First-principles data

monoclinic La4Te3SeS2 (space group #6)
functional: DFT (LDA)
remark: doubtful: it includes the strain energy of another functional's geometry
energy of mixing from La2Te2S and La2Se2S in the R-3m structure: 2.477 meV/atom

La4TeSe3S2 (space group Pm)
functional: DFT (LDA)
remark: doubtful: it includes the strain energy of another functional's geometry
energy of mixing from La2Te2S and La2Se2S in the R-3m structure: 2.110 meV/atom